Q: What does r²SCAN give for the (101) surface plane of TbCu4Al8 [I4/mmm] (terminated by half a plane of Al, with Al and Cu2Al2 beneath and, on the other side, terminated by half a plane of Al, with TbCu2Al2 beneath)?
A: The average surface energy of the two slab faces is 1.29 J m⁻² and the average tensile surface stress (τ$_{11}$ + τ$_{22}$)/2 is 1.8 N/m.

Task: estimate the r²SCAN result for zirconium monosulfide(0 0 1) surface [I4$_1$md, No. 109] (S termination above Zr and, on the other side, Zr termination above S).
Answer: average surface energy of the two slab faces 1.57 J m⁻² and average tensile surface stress (τ$_{11}$ + τ$_{22}$)/2 1.8 N/m